Computed values

Formula & Space group & Case & Functional & Remark & Result \\
\hline
TiFeH2 & Cmmm & - & optB86b-vdW & doubtful & density of states within about 0.4 eV of the Fermi level 0.670 states/eV per atom \\
AgCu2Sn & P-6m2 & Ge substituting for Sn, 1 in 8 & r2SCAN & - & density of states within about 0.4 eV of the Fermi level 0.401 states/eV per atom \\
Al$_{3}$Cu$_{2}$ & R$\bar{3}$m, #166 & Au atom occupying a Cu lattice site (Au$_{\mathrm{Cu}}$), Au doping level: 7.14% & PBE & - & density of states within about 0.4 eV of the Fermi level 0.323 states/eV per atom \\
Ga$_{4}$Mn & Im$\bar{3}$m, #229 & neutral Mn-site vacancy (V$_{\mathrm{Mn}}$), 30 atoms per supercell & PBE & - & density of states within about 0.4 eV of the Fermi level 0.419 states/eV per atom; spin polarisation near the Fermi level 7.86 %; net spin moment of the cell 1.929 μB; largest spin moment on one atom 1.216 μB \\
fcc La & Fm$\bar{3}$m, #225 & substitutional Li dopant (Li$_{\mathrm{La}}$), 1 out of 27 & WC & doubtful: the cells may differ in a second way, such as a distortion that only some of them made, so their differences needn't come from the stated change & density of states within about 0.4 eV of the Fermi level 1.569 states/eV per atom \\
CGe$_{6}$Si$_{7}$ & R3m, #160 & neutral Si-site vacancy (V$_{\mathrm{Si}}$) (site 3 of 7), 42 atoms per supercell & LDA & - & density of states within about 0.4 eV of the Fermi level 0.212 states/eV per atom \\
In2Ga4P3Sb3 & Pmm2 & neutral Ga vacancy (next to 4 P), 24-atom cell & PBEsol & - & density of states within about 0.4 eV of the Fermi level 0.251 states/eV per atom \\
ordered Hf$_{0.4}$Ti$_{0.6}$N & Immm, #71 & Se atom occupying a N lattice site (Se$_{\mathrm{N}}$) (next to 6 Ti), Se doping level: 20% & PBEsol & - & density of states within about 0.4 eV of the Fermi level 0.523 states/eV per atom \\
Ta2WNb3C3N3 & P31m & - & r2SCAN+rVV10 & - & density of states within about 0.4 eV of the Fermi level 0.352 states/eV per atom \\
half-Heusler NiMnSb & F-43m & Ge substituting for Sb, 1 in 8 & PBEsol & - & density of states within about 0.4 eV of the Fermi level 0.304 states/eV per atom; spin polarisation near the Fermi level 69.32 %; net spin moment of the cell 31 μB; largest spin moment on one atom 3.615 μB \\
Al$_{3}$Co & P4/mmm, #123 & neutral Co-site vacancy (V$_{\mathrm{Co}}$), 32 atoms per supercell & SCAN & - & density of states within about 0.4 eV of the Fermi level 0.447 states/eV per atom \\
Ba2CuH6 & Cmce & O substituting for H (site 3 of 3), 8.33% O & RPBE & - & density of states within about 0.4 eV of the Fermi level 0.164 states/eV per atom \\